Calculated properties

compound; system; method; remark; segregation energy at the most stable site, relative to a substitutional site in bulk Mo (negative = favorable segregation) [eV]
Ga solute at the Σ9(221)[1-10] STGB in bcc Mo; one impurity atom per 0.89 nm²; DFT (r2SCAN); this method missed its lab check; -0.99